PET-OMat-S (machine-learned potential) gives Al₅RhCo (space group R3m) a Hill-averaged shear modulus GH of 53.36 GPa, an aggregate Young's modulus Y (VRH) of 138.0 GPa, a C11 of 179.7 GPa, a C12 of 83.40 GPa, a C13 of 60.25 GPa and a C33 of 238.2 GPa.
PBEsol+DMFT predicts that Co3Si (space group Fm-3m) has a largest local d moment surviving at long times in the paramagnet of 1.625 μB, a largest instantaneous d-shell moment m_inst of 1.857 μB and a quasiparticle mass enhancement of 5.150.
r²SCAN gives GaZn₂AgO₄ (space group Ama2) a theoretical band-gap energy of 0.27 eV.
GGA-PBEsol predicts that Pt₃PdCo₄ (space group Cm) (shear strain of +1.5% between the [100] and [010] directions) has a theoretical band-gap energy of 0.00 eV.